{"formula": "bare monoclinic HfO2(001)", "case": "ordered monolayer of the thiol C4H10S (R-SH → RS* + H*, R = butyl, H* on a surface anion), 3.79 molecules per nm², 1 per cell", "xc": "rev-vdW-DF2", "number of gauche defects in the tails [per cell]": 0, "mean molecule–substrate bond count [per molecule]": 2, "mean bonding distance between sulfur in the molecule and hafnium in the surface [Å]": 2.79}
{"formula": "Ru(0001) (clean surface)", "case": "ordered monolayer of the carboxylic acid C13H23F3O2 (R-COOH → RCOO* + ½ H2, R = 12,12,12-trifluorododecyl), molecules packed at 4.54 per nm², 2 to a cell", "xc": "rev-vdW-DF2", "number of gauche defects in the tails [per cell]": 0, "mean molecule–substrate bond count [per molecule]": 2, "mean bonding distance between oxygen in the molecule and ruthenium in the surface [Å]": 2.09}
{"formula": "W(110) (clean surface)", "case": "ordered monolayer of the amine C8H19N (R-NH2 → RNH2*, R = octyl), molecules packed at 4.72 per nm², 1 to a cell", "xc": "rev-vdW-DF2", "number of gauche defects in the tails [per cell]": 0, "mean molecule–substrate bond count [per molecule]": 1, "distance from the adsorbed molecule's N to the surface W it is bonded to [Å]": 2.31}
{"formula": "bare α-Al2O3(0001)", "case": "ordered monolayer of the alcohol C18H38O (R-OH → RO* + H*, R = octadecyl, H* on a surface anion), 2.56 molecules per nm², 1 per cell", "xc": "rev-vdW-DF2", "number of gauche defects in the tails [per cell]": 0, "mean molecule–substrate bond count [per molecule]": 1, "distance from the adsorbed molecule's O to the surface Al it is bonded to [Å]": 1.74}